Computed values

- Co2FeGa [P4/mmm]: r2SCAN meta-GGA lattice parameter a 3.988 Å, lattice constant c 2.886 Å, ρ 8.808 g cm⁻³, mean nearest-neighbor separation 2.461 Å, mean nearest-neighbour (NN) distance of cobalt for a coordination number of 8 2.461 Å
- MgYAu2 [P4/mmm]: r2SCAN meta-GGA lattice parameter a 3.440 Å, lattice constant c 6.889 Å, ρ 10.33 g cm⁻³, mean nearest-neighbor separation 2.944 Å, mean nearest-neighbour (NN) distance of gold for a coordination number of 14 3.179 Å